Calculated properties

Formula, Space group, Method, Volume per atom [Å^3/atom]
trigonal SnIn2Cu3Au3, P3m1, DFT-PBE, 20